{"compound": "CrFeI2F2", "space_group": "Pmna", "method": "r2SCAN+U", "total magnetic moment per atom [μ_B/atom]": 0.00}
{"compound": "Au4Pt13Sr2", "space_group": "R-3m", "method": "r²SCAN", "total magnetic moment per atom [μ_B/atom]": 0.00}
{"compound": "ThLa2O3I3", "space_group": "C2/m", "method": "r2SCAN+rVV10", "total magnetic moment per atom [μ_B/atom]": 0.07}
{"compound": "LaCuP", "space_group": "P63/mmc", "method": "r²SCAN", "total magnetic moment per atom [μ_B/atom]": 0.00}
{"compound": "NiCu4Li3O8", "space_group": "C2/m", "method": "r²SCAN", "total magnetic moment per atom [μ_B/atom]": 0.14}
{"compound": "Mo2LiN3", "space_group": "P63/mmc", "method": "r²SCAN", "total magnetic moment per atom [μ_B/atom]": 0.00}
{"compound": "In3Pd4Gd", "space_group": "Im-3m", "method": "r²SCAN", "remark": "the magnetic order is undecided", "total magnetic moment per atom [μ_B/atom]": 0.91}
{"compound": "Ir6GdB3", "space_group": "Pm", "method": "r²SCAN", "total magnetic moment per atom [μ_B/atom]": 0.70}
{"compound": "MnZn3Se4", "space_group": "P-43m", "method": "r2SCAN+rVV10", "total magnetic moment per atom [μ_B/atom]": 0.00}
{"compound": "IrLa2As2", "space_group": "P63/mmc", "method": "r²SCAN", "total magnetic moment per atom [μ_B/atom]": 0.05}
{"compound": "LuRe2", "space_group": "P63/mmc", "method": "r²SCAN", "total magnetic moment per atom [μ_B/atom]": 0.00}
{"compound": "KBr2Cl", "space_group": "P213", "method": "r²SCAN", "total magnetic moment per atom [μ_B/atom]": 0.00}